DFT results

When Cu5AgNi (11-20) in R3m, #160 (slab thickness = 5.2 Å) is calculated with r²SCAN+rVV10, the vacuum work function is 4.40 eV. We ran PBEsol on bismuth pyrotitanate (110) in C2/m, #12 (slab thickness = 11.2 Å) and found that its electron affinity is 3.76 eV. We ran MACE-MPA-0 (machine-learned potential) on Al4NiRh5 in P4/mmm, #123 and found that its elastic constant C44 is 118.3 GPa, its Poisson's ratio from the Hill-averaged bulk and shear moduli is 0.296, its polycrystalline longitudinal sound velocity is 6.193 km s⁻¹, its S-wave velocity of the polycrystalline material is 3.331 km s⁻¹ and its Debye temperature derived from elastic moduli is 466.2 K. We ran PBEsol on AlWTaTi in P4mm, #99 and found that its elastic constant C13 is 126.2 GPa, its elastic constant C33 is 247.9 GPa, its elastic constant C44 is 90.15 GPa, its Poisson's ratio from the Hill-averaged bulk and shear moduli is 0.303, its polycrystalline longitudinal sound velocity is 5.010 km s⁻¹ and its S-wave velocity of the polycrystalline material is 2.664 km s⁻¹. We ran PBE0 on Al2Ga3BAs6 in P3m1, #156 and found that its calculated widest band gap in the vicinity of the Fermi level is 1.509 eV and its calculated electronic gap between occupied and empty levels is 1.509 eV. When neutral V_Sr in AgSr2LiO4 in P4/mmm, #123 (periodic cell with 32 atoms) is calculated with PBEsol (remark: doubtful: the moment doesn't fit the electron count, so bands are partly filled on this k-mesh), the net magnetic moment of the simulation cell (spin only) is 1.837 Bohr magnetons and the largest atomic spin magnetic moment is 0.118 Bohr magnetons. We ran r²SCAN+SOC on the (11-20) surface of SrPt2Si in P6222 (7.2 Å film) and found that its density of states within about 0.2 eV of the Fermi energy is 0.490 states/eV per atom. When neutral V_Ni (site 2 of 3) in Ni3La4Sb8 in P-4m2, #115 (vs. pure elements, 30 atoms/cell) is calculated with PBEsol, the E_form is 0.31 eV. When Sc2CoSiGe in C2/m is calculated with r2SCAN, the density of states within about 0.4 eV of the Fermi energy is 0.599 states/eV per atom. We ran PBEsol+SOC on Ta3V3Si2Ge in P-6 and found that its density of states within about 0.4 eV of the Fermi energy is 0.827 states/eV per atom, its largest atomic spin magnetic moment is 0.690 Bohr magnetons and its largest orbital moment magnitude on any atom is 0.024 Bohr magnetons. We ran PBEsol on the (100) surface of HfRhPtIn in I-4m2 (4.2 Å film) and found that its γ_surf is 1.73 J m-2. When a (101) film of YAuBi2 (about 8 Å thick ({112} on the underlying tetragonal axes), with Sb for the outermost Bi) is calculated with r2SCAN, the vacuum work function is 4.26 eV.